NaAgTiCl6 (P312) by r²SCAN+rVV10 => electron density of states mass 12 m_e, effective density of conduction states at 300 K 1.1e+21 per cm³, distance to the next conduction band 0.05 eV, hole mass 3.5 m_e, hole density of states mass 5.8 m_e, effective density of valence states at 300 K 3.5e+20 per cm³
Ba2AgAu3As4 (P-4m2) by r2SCAN => colour CIELAB (L*) 69, colour CIELAB (a*) 1, colour CIELAB (b*) -1, colour CIELAB (C*) 2